Calculated properties

formula  space group  system  functional  remark  result
orthorhombic AuAsTe  #29  2D sheet, layer count 1  optB88-vdW  doubtful: it includes the strain energy of another functional's geometry  energy of formation 0.1 eV/atom
tetragonal WFePt2  #139  -  PBEsol  -  lattice constant a 3.773 Å; lattice constant c 7.890 Å; density 18.62 g/cm³; mean distance to the nearest neighbour 2.668 Å; shortest distance between two atoms 2.668 Å
MgCdSeTe  Cc  (010) surface, 17.6 Å film  LDA  -  ionization energy 5.8 eV
NbSn5  Pmma  neutral Sn vacancy (8-fold site), 24-atom cell, Sn-rich  HSE06  doubtful: it includes the strain energy of another functional's geometry  defect formation energy 1.2 eV